Simulation summary

Formula	Symmetry	Case	Functional	Result
Ni$_{5}$ZrSc$_{4}$ (110) surface	P4/mmm	4.4 Å thick	r²SCAN+rVV10	calculated band-gap energy 0.0 eV
MgHgSe$_{2}$	I$\bar{4}$2d	-	HSE06 hybrid DFT	mean atomic volume 28 Å^3/atom
sudovikovite (PtSe$_{2}$)	-	freestanding sheet, 1L nanosheet	DFT-LDA	formation energy from the elements -0.3 eV atom⁻¹
Zn$_{2}$GeSiN$_{4}$	I$\bar{4}$	Bi incorporated on the Ge sublattice, 1 in every 4 substituted	TASK	calculated widest gap in the density of states around E$_{F}$ 1.256 eV; calculated energy gap between occupied and unoccupied states 0.162 eV
Mg$_{5}$SSe$_{4}$ (010) surface	Immm	8.1 Å thick	vdW-DF	electron affinity (EA) 3.2 eV
Ti$_{6}$CN$_{2}$	P4$_{2}$/mnm	O incorporated on the N sublattice, 1 in every 8 substituted	HSE06 hybrid DFT	density of electronic states g(E) within roughly 0.4 eV on either side of the Fermi level 0.352 states/eV per atom
chalcopyrite AlAgSe$_{2}$	-	-	DFT (PBEsol)	formation energy from the elements -0.6 eV atom⁻¹
CsPSSe2	Immm	(110) surface, 17.0 Å film	DFT (PBEsol)	IP 4.8 eV